Formula, Symmetry, Method, Energy of mixing from HgMg3Se4 and HgMg3Te4 in the P-43m structure [meV/atom]
HgMg3Te2Se2, Cmm2, LAK, 15.64